DFT results

At the DFT (PBEsol) level, monoclinic cadmium mercury sulfide Cd7HgS8 (Cm) (biaxially strained by -1% in the (010) plane) shows a calculated smallest direct gap of 0.854 eV. According to DFT (PBEsol), orthorhombic Al4Ge3SiY4 (Amm2) (biaxially strained by +1% in the (001) plane) has a longest Ge bond length in the first coordination shell of 3.035 Å and an out-of-plane strain ε⊥ for the (001) orientation of -0.648 %. According to DFT (PBE), cubic BaClF (F-43m) (keeping the SrFCl lattice) has a frequency of the lowest Γ-point optical mode (negative values denote imaginary frequencies) of 157.1 cm-1. According to PET-OMat-S (machine-learned potential), trigonal AlIn7N3Sb5 (P3m1) has a formation energy per atom of 0.20 eV per atom. According to AM05, Hg4ZnTe5 (I-4m2) (+0.75% biaxial strain in the (110) plane) has a mean atomic volume of 34.8 Å³ per atom. At the DFT (PBE) level, trigonal tin lead silicide Sn3Pb3Si2 (P3m1) (+2% [1-100] uniaxial strain, lateral dimensions fixed) shows an average nearest-neighbour interatomic distance of 2.776 Å, a distance from silicon to the closest atom in its first coordination shell of 2.666 Å and a longest Si bond length in the first coordination shell of 2.817 Å. According to SevenNet-0 (machine-learned potential), Na2YS2F (Cmmm) has an incompressibility of 54 GPa. At the DFT (PBE) level, monoclinic N8SiY6Zn (Pm) (remark: doubtful: it includes the strain energy of another functional's geometry) shows a formation energy per atom of -1.24 eV per atom. According to DFT-LDA, tetragonal calcium magnesium fluoride CaMgF4 (P4/mmm) has a calculated smallest direct gap of 6.422 eV. At the rev-vdW-DF2 level, CuGe2SnO5 (P3m1) (+1.5% uniaxial strain along [1-100], other dimensions held) shows an average nearest-neighbour interatomic distance of 2.022 Å, a distance from tin to the closest atom in its first coordination shell of 2.100 Å and a longest Sn bond length in the first coordination shell of 2.134 Å. According to DFT (PBEsol), orthorhombic barium strontium zirconium oxide BaSrZr2O6 (Pmm2) (uniaxial [100] strain of -3%) has a lattice parameter a of 4.031 Å, a lattice constant b of 8.346 Å, a unit-cell parameter c of 4.224 Å, a density of 5.882 g/cm3, an average nearest-neighbour interatomic distance of 2.181 Å and a distance from strontium to the closest atom in its first coordination shell of 2.661 Å. At the r2SCANh level, tetragonal scandium indium nitride ScInN2 (P4/mmm) (under 6 GPa pressure) shows a calculated smallest direct gap of 2.093 eV.